Q: What does HSE06-D3(BJ)//r2SCAN+rVV10 give for the reaction Ga(CH3)3(g) → Ga(CH3)2* + CH3* (dissociative adsorption) at two atoms of one trimer (bare As and bare As) on clean InAs(111)B-2×2 (1.92 nm² cell) (remark: r2SCAN+rVV10 missed its lab check on barriers; other bonds change too)?
A: The reverse activation energy is 0.77 eV.

Q: What does ωB97X-D3(BJ) give for the complex of WBr₄I with AlBrI₂ formed when WBr₅ and AlI₃ exchange ligands in the gas phase (in the doublet electronic state)?
A: The entropy change from the isolated reactants at 298 K and 1 bar is -192.9 J/(mol K), the length of the extra bromine-aluminum bond connecting the two reaction partners is 2.39 Å, the Mayer bond order (MBO) of the additional Br–Al bond linking the reactants is 0.73, the net Hirshfeld charge on the first reactant moiety is 0.10 e and the integrated spin density on the atoms of reactant 1 is 0.89.

Q: What does rev-vdW-DF2 give for CH3CH(CH3)OH adsorbed on Ru(0001) precovered with 2.5 acac per nm² (1.59 nm² cell, acac: acetylacetonate) (remark: this method missed its lab check on clean surfaces)?
A: The binding energy to the surface (negative if bound) is -0.87 eV.

Task: estimate the ωB97M-V//ωB97X-D3(BJ) result for the reactant complex of the gas-phase abstraction Pt(MeCp)(CH3)3 + Br → Pt(cyclo[C(CH2)CHCHCHCH])(CH3)3 + HBr (in the doublet electronic state) (remark: not checked against measurements).
Answer: ΔH_298 with respect to the isolated reactants -62.9 kJ mol⁻¹

Task: estimate the r2SCAN+rVV10 result for the etch step (*O)2SiF2 + HCl(g) → (*O)SiClF2 + *OH (HCl breaking the Si-O back bond; once the site has reacted with 2 HF) on bare α-quartz SiO₂(0001) closed by siloxane bridges (in-plane cell area of 1.44 nm²).
Answer: ZPE correction to E_a (adsorbed state → TS) -0.04 eV, change in zero-point energy from the separated reactants to the transition state 0.00 eV, ΔZPE for reactant adsorption 0.04 eV and zero-point energy correction to the reaction energy relative to the separated reactants 0.12 eV

Q: What does HSE06 hybrid DFT give for the fluorine–scandium complex (F_O–Sc_Hf) in monoclinic HfO₂ in P2₁/c (charge +1, spin 1/2, on the O site with 3 Hf at a mean 2.08 Å, about C1 symmetry, nucleus: O with 1 Sc at 2.16 Å and 2 Hf at 2.17 to 2.23 Å, with the most spin)?
A: The PAW-sphere p spin population of the atom is 0.655 electrons.

Q: What does HSE06 on r2SCAN geometries give for Si_C at the Si core of the basal 90° Shockley partial in hexagonal SiC in P6₃mc (4H polytype, Burgers vector 1/3⟨1-100⟩, line along ⟨11-20⟩, glide plane (0001), core structure: glide set, with the single-period reconstruction, one defect per 12.3 Å of line) (remark: the same calculation in r2SCAN missed its lab check in Si)?
A: The E_b to the dislocation (E_b > 0 attractive), E_F − E_VBM = 0.76 eV is 2.94 eV and the E_b to the dislocation (E_b > 0 attractive), E_F − E_VBM = 2.61 eV is 2.38 eV.

Task: estimate the HISS result for F on N's site near the interface of Al2O3 on GaN(0001) (4.7 Å into the GaN from interface 1, the Ga face, (0001), of GaN against Al2O3) (remark: one site in one model; the same calculation in HSE06 missed its lab check).
Answer: (+2/0) charge transition level above the VBM of GaN 3.08 eV

Q: What does RPBE//rev-vdW-DF2 give for CH₃CH₂I* dissociation to C₂H₅* + I* on I/Mo(110) with an initial coverage of 5.3 I atoms/nm² (A = 1.12 nm²)?
A: The transition-state destabilization relative to the clean surface, both energies referenced to the gas (positive = less stable) is 1.54 eV.

Q: What does HSE06 on r2SCAN geometries give for an O atom (bonded to 2 In and 1 Ga; 2.77 Å from the defect) at interstitial H (charge -1; as H on metal; nearest metals Ga at 1.8 Å, In at 1.9 Å, Ga at 2.2 Å, Ga at 3.2 Å and Ga at 3.3 Å) in In-Ga-Zn oxide (amorphous, 1:4:1 metal atomic ratio) (remark: such values missed their lab check; a learned potential made the glass; usually not the lowest form at this charge; includes a lasting rearrangement of the glass)?
A: The C_Q(¹⁷O) is 5.77 MHz.

Q: What does r2SCAN meta-GGA give for Ia-3 In₂O₃ with 4.8×10²⁰ Tl atoms/cm³ occupying 1.56% of the In positions (ordered array of neutral impurities, 6 nearest-neighbor O, pure host's r2SCAN lattice, local symmetry 2, spin-orbit coupling neglected) (remark: not checked against measurements; another form is close in energy, and other methods may prefer it)?
A: The doped-to-undoped conduction band velocity ratio at the filling level for one electron per dopant, corrected for supercell band folding is 0.99, the spectral weight retained by the unfolded CB at the energy that one electron per dopant would fill it to is 98 %, the Tl contribution to the conduction band at the energy reached by filling it with one electron per dopant is 2.8 % and the percentage contribution of the replaced atom to the undoped conduction band, at the level it would fill to if each dopant gave one electron is 0.9 %.

Task: estimate the r2SCAN meta-GGA result for cleavage through a sheet of In on Cu sites in the (111) plane of Cu in Fm-3m (6.03 In per nm² or 1 per 3 primitive cells of the plane, neutral cell, cut between atomic planes 2.06 Å apart) (remark: not checked against measurements).
Answer: rigid ΔW_sep per In atom (doped minus pure crystal) -0.93 eV, critical cleavage stress σ_c for rigid separation 16.2 GPa and relative change in cohesive strength (peak traction) vs. the pure crystal -26.8 %

Q: What does ωB97M-V/SMD//B3LYP-D4 give for F⁻-induced scission of the Si-Cl bond of the halogen-etched Si model cluster Si(SiH₃)₃-Cl in water (1 extra explicit H2O, 1 M etchant, associative mechanism) (remark: this method missed its lab check; rough, as its top isn't a saddle; with so few waters the barrier may be far off)?
A: The gas-phase electronic energy component of the Gibbs free energy of activation at 25 °C is -107.2 kJ mol⁻¹, the continuum solvation contribution to ΔG‡ at 25 °C is 83.7 kJ mol⁻¹, the ZPE correction to the activation free energy at 25 °C is 4.8 kJ mol⁻¹ and the contribution of the entropy of activation to ΔG‡ at 25 °C (−TΔS‡) is 39.7 kJ mol⁻¹.

Task: estimate the HSE06 ΔSCF on r2SCAN geometries result for a Ga atom (with a share of the trapped electrons; neighbours O at 1.88, 1.91 and 1.94 Å; nearest metal Ga at 2.76 Å; 1.49 Å from the defect) at an O vacancy with one H 2.4 Å away (charge -1; as H on metal; the missing O was bonded to 3 Ga; the metals nearest to the vacant site are Ga at 1.5 Å, Ga at 1.7 Å, Ga at 2.1 Å, Ga at 3.1 Å and Zn at 3.4 Å) in amorphous gallium zinc oxide with an atomic Ga:Zn ratio of 5:1 (remark: not checked against measurements; a learned potential made the glass; metals trap two of the electrons; without the cell's charged background, about 0.2 eV higher per unit of positive charge).
Answer: ΔE_B(Ga 2p) with respect to the pristine-film Ga average -0.98 eV

Task: estimate the r2SCAN meta-GGA result for an O atom (bonded to 4 In; 2.65 Å from the defect) at an O vacancy with one H 3.7 Å away (charge -1; as H on metal; the missing O was bonded to 4 In; the metals nearest to the vacant site are Ga at 1.7 Å, In at 1.7 Å, In at 1.8 Å, In at 3.2 Å and Zn at 3.6 Å) in In-Ga-Zn oxide (amorphous, 4:1:1 metal atomic ratio) (remark: not checked against measurements; a learned potential made the glass; it may ionize in a larger cell; metals trap two of the electrons, and in HSE06 such forms are almost never as stable as charge +1; without the cell's charged background, about 0.2 eV higher per unit of positive charge; with the core hole its sign may differ).
Answer: initial-state oxygen 1s core-electron binding energy minus its mean value in the film without defects -0.05 eV and initial-state O 1s core-level shift (CLS) from the same atom's binding energy in the pristine structure 0.12 eV

Q: What does RPBE give for the carbon–vacancy complex (Cᵢ–V_Sc) in cubic Al₃Sc in Pm-3m (remark: not checked against measurements; probably only metastable against splitting into two defects)?
A: The formation energy above that of the most favorable C site, at the Al-rich extreme where the formation energy of a native defect falls to zero is 0.20 eV, the formation energy above that of the most favorable C site, at the Sc-rich extreme where the formation energy of a native defect falls to zero is 2.43 eV and the formation energy above that of the most favorable C site, for chemical potentials at the middle of their allowed range is 1.32 eV.